According to SevenNet-0 (machine-learned potential), TiV2NbO8 [Cmm2] (shear strain of +4.5% between the [001] and [100] directions) has a ΔE vs. the undeformed cell of 1.981 meV per atom and a tangential stress of 2.160 GPa. At the DFT (r2SCAN) level, beta-Zr2N2S (shear strain of +1.5% between the [1-100] and [11-20] directions) shows an electron band mass of 0.43 m_e.